Calculated properties

Crystal	System	Method	Remark	Result
decomposition of surface-bound CH2CHCH2 to surface-bound CH2CHCH and hydrogen adatom on Ir(111)	-	harmonic transition-state theory on rev-vdW-DF2	this method missed its lab check on barriers	log10 of the rate constant of the forward reaction in s⁻¹ at 200 °C 8.6; log10 of the rate constant of the forward reaction in s⁻¹ at 300 °C 9.2; log10 of the rate constant of the forward reaction in s⁻¹ at 400 °C 9.7; log10 of the site-normalized backward rate constant in s⁻¹ at unit coverages, 300 °C 7.7
Al(CH3)2F* → Al(CH3)F* + CH3* on Mo(111)	-	harmonic transition-state theory on RPBE//rev-vdW-DF2	the saddle has no imaginary mode on a rigid slab	log10 of the rate constant of the forward reaction in s⁻¹ at 200 °C 6.6; log10 of the rate constant of the forward reaction in s⁻¹ at 300 °C 7.6; log10 of the rate constant of the forward reaction in s⁻¹ at 400 °C 8.3; log10 of the site-normalized backward rate constant in s⁻¹ at unit coverages, 300 °C 8.9; log10 γ at 300 °C, γ = reaction probability per gas-surface collision 0.0
reaction Ru(C2H5)Cp(CO)2* + O* → Ru(CH3CH)Cp(CO)2* + OH* on Ru(0001) precovered with 7.5 O per nm²	cell cross-section 1.59 nm^2	harmonic transition-state theory on optB88-vdW//rev-vdW-DF2	the same calculation in rev-vdW-DF2 missed its lab check on clean surfaces' barriers; an adsorbed state may be short-lived; may be too fast, as any rise to the separated fragments isn't counted	log10 of the forward rate coefficient in s⁻¹ per surface site at 200 °C, for unit coverages of the reactants 1.6; log10 of the forward rate coefficient in s⁻¹ per surface site at 300 °C, for unit coverages of the reactants 3.6; log10 of the forward rate coefficient in s⁻¹ per surface site at 400 °C, for unit coverages of the reactants 4.9
cleavage of hydrogen from surface-bound CH3OH, with CH3O and H both staying adsorbed, on θ-CuAl2(001) terminated by aluminum	-	harmonic transition-state theory on RPBE//rev-vdW-DF2	-	log10 of the rate constant of the forward reaction in s⁻¹ at 200 °C 10.4; log10 of the rate constant of the forward reaction in s⁻¹ at 300 °C 10.9; log10 of the rate constant of the forward reaction in s⁻¹ at 400 °C 11.2; log10 of the site-normalized backward rate constant in s⁻¹ at unit coverages, 300 °C 2.8; log10 γ at 300 °C, γ = reaction probability per gas-surface collision -2.9